Within r²SCAN+D3(BJ), SnSb7 (R3m) is found to have an incompressibility of 38 GPa.